Sc8C2N3 (C2/m) by r2SCAN meta-GGA (remark: metallic, and in good metals electrons carry most of the heat) => bulk/shear modulus ratio 1.39, longitudinal sound velocity 8.21 km/s, shear-wave speed cs 4.98 km/s, average sound velocity 5.50 km/s, characteristic Debye temperature Θ 663 K, lower limit of lattice thermal conductivity 1.7 W/(m K)
Sc4Rh3Au (Pmmm) by r2SCAN meta-GGA (remark: metallic, and in good metals electrons carry most of the heat) => bulk/shear modulus ratio 3.52, longitudinal sound velocity 4.84 km/s, shear-wave speed cs 2.20 km/s, average sound velocity 2.48 km/s, characteristic Debye temperature Θ 285 K, lower limit of lattice thermal conductivity 0.77 W/(m K)